Computed values

MgNiGa in Cmcm by r2SCAN → net spin moment 0.00 μB/atom
PtZn in I4/mmm, NSP calculation by r2SCAN+rVV10 → density 13.24 g cm⁻³, cohesive energy 4.23 eV atom⁻¹, N(E<sub>F</sub>) 0.302 per eV per atom